Simulation summary

TaZr3Se8 (space group P2/m, No. 10) / r²SCAN / density of states N(E) averaged over approximately E_F ± 0.4 eV: 0.289 states/eV per atom
Cr2VTiN4 (space group Pmmm, No. 47) / PBEsol (remark: doubtful: it relaxed to a cell whose proportions differ from the given one's by over 8%) / density of states N(E) averaged over approximately E_F ± 0.4 eV: 0.581 states/eV per atom / spin polarisation in the vicinity of the Fermi level: 4.13 % / highest spin moment of any atom: 2.234 μB
Hf2Mn2CSi2 (space group I4/mmm, No. 139), FM / r²SCAN / density of states N(E) averaged over approximately E_F ± 0.4 eV: 0.524 states/eV per atom / spin polarisation in the vicinity of the Fermi level: -5.12 % / highest spin moment of any atom: 1.413 μB
VSeS (space group Pm, No. 6), FM / vdW-DF-C09 / density of states N(E) averaged over approximately E_F ± 0.4 eV: 0.595 states/eV per atom / spin polarisation in the vicinity of the Fermi level: -8.85 % / highest spin moment of any atom: 0.678 μB
Sb2Al5P4As3 (space group R3m, No. 160) / r²SCAN / density of states N(E) averaged over approximately E_F ± 0.4 eV: 0.295 states/eV per atom
Au5Fe2Si (space group Pbam, No. 55) / LDA (remark: not the ground state) / density of states N(E) averaged over approximately E_F ± 0.4 eV: 0.979 states/eV per atom / spin polarisation in the vicinity of the Fermi level: -69.01 % / highest spin moment of any atom: 3.008 μB
Nb2TiPtS8 (space group P3m1, No. 156), under 1.5 GPa pressure / r2SCAN+D3(BJ) / density of states N(E) averaged over approximately E_F ± 0.4 eV: 0.356 states/eV per atom
Cr3AgS8 (space group C2/m) / TASK / density of states N(E) averaged over approximately E_F ± 0.4 eV: 0.298 states/eV per atom / spin polarisation in the vicinity of the Fermi level: 56.80 % / highest spin moment of any atom: 3.156 μB
HfWS2Te2 (space group P-3m1, No. 164), under 4.5 GPa pressure / r2SCAN+D3(BJ) / density of states N(E) averaged over approximately E_F ± 0.4 eV: 0.416 states/eV per atom
GePb8C3 (space group P3m1, No. 156) / HSE06 / density of states N(E) averaged over approximately E_F ± 0.4 eV: 0.333 states/eV per atom
In2Ag2Au7 (space group C2/m, No. 12), +1% strain along the [001] axis, no transverse cell relaxation / PBEsol / density of states N(E) averaged over approximately E_F ± 0.4 eV: 0.314 states/eV per atom
Ga3Sc5 (space group P6_3/mcm, No. 193) / PBEsol / density of states N(E) averaged over approximately E_F ± 0.4 eV: 1.145 states/eV per atom